{"compound": "K2Na2HgAs2(11-20) slab", "space_group": "R-3m", "system": "13.3 Å thick film", "method": "GGA-PBEsol", "ionization potential (IP) [eV]": 3.23}
{"compound": "Pb5S3Se2(100) slab", "space_group": "C2/m", "system": "12.2 Å thick film", "method": "r²SCAN+SOC", "theoretical band gap Eg [eV]": 0.95}
{"compound": "MnGa3", "space_group": "P42/mnm", "system": "neutral Ga vacancy (8-fold site), 32-atom cell", "method": "GGA-PBEsol", "average displacement of first-nearest-neighbor atoms away from the defect site [angstrom]": -0.078, "maximum host-atom displacement [angstrom]": 0.277}
{"compound": "Zr2Sn3S5Se5", "space_group": "P3m1", "system": "I_Se defect (site 5 of 5), 1 out of 15", "method": "MS-B86bl", "remark": "doubtful: it includes the strain energy of another functional's geometry", "ΔE_sub [eV]": 0.52}
{"compound": "Na2SrCoO4", "space_group": "I-4", "system": "(100) surface, 14.2 Å film", "method": "r²SCAN", "ionization potential (IP) [eV]": 5.07}
{"compound": "BaPt2Cu2Au", "space_group": "Cccm", "method": "r²SCAN", "volumetric mass density [g cm⁻³]": 12.46, "⟨dNN⟩ [angstrom]": 2.724, "lattice parameter a [angstrom]": 5.651, "unit-cell parameter b [angstrom]": 9.467, "unit-cell edge length c [angstrom]": 8.489, "mean interatomic distance between gold and its 8 nearest neighbouring atoms [angstrom]": 2.746}
{"compound": "clinopyroxene NaInGe2O6", "system": "P_O defect (2-fold site), 1 out of 24", "method": "rMS-RPBEl", "total spin magnetic moment of the cell [μB]": 1, "largest local spin magnetic moment μ_spin [μB]": 0.356}
{"compound": "Pd7In3", "space_group": "C2/m", "method": "GGA-PBEsol", "θD^el [K]": 291.9}
{"compound": "Ni6TiGe4", "space_group": "P-6m2", "method": "r²SCAN-L", "DOS within ~0.4 eV of EF [states/eV per atom]": 0.593}
{"compound": "Pb8Se3TeS4", "space_group": "Pm", "method": "vdW-DF3-opt1", "remark": "doubtful: it includes the strain energy of another functional's geometry", "alloy formation enthalpy from the P2/m parent compounds Pb8Se3Te5 and Pb8Se3S5 [meV atom⁻¹]": 14.73}
{"compound": "Nb2Mn3Al", "space_group": "P63/mmc", "method": "HSE", "remark": "doubtful", "formation enthalpy [eV atom⁻¹]": 0.08}
{"compound": "Ta3W3Mo2", "space_group": "Immm", "method": "GGA-PBEsol", "θD^el [K]": 349.0}
{"compound": "Co4GaSe8", "space_group": "F-43m", "system": "(001) surface, 10.0 Å film", "method": "r²SCAN", "⟨dNN⟩ [angstrom]": 2.328, "film thickness (nucleus to nucleus) [angstrom]": 7.857, "shortest interatomic distance d_min [angstrom]": 2.237}
{"compound": "CoAgCu4", "space_group": "P4mm", "method": "HSE", "remark": "doubtful: the run may have ended in a false, metastable or unconverged electronic or spin state", "net magnetization [μB/atom]": 0.36}
{"compound": "PdNiGe", "space_group": "P4/nmm", "system": "Mg_Pd defect, 1 out of 8", "method": "GGA-PBEsol", "DOS within ~0.4 eV of EF [states/eV per atom]": 0.388}
{"compound": "ScFe2Pt9", "space_group": "P4/mmm", "system": "Co_Pt defect (site 4 of 4), with 11.1% cobalt", "method": "GGA-PBEsol", "remark": "not the ground state", "DOS within ~0.4 eV of EF [states/eV per atom]": 0.815, "spin polarization near the Fermi level [%]": -21.41, "total spin magnetic moment of the cell [μB]": 10.11, "largest local spin magnetic moment μ_spin [μB]": 3.296}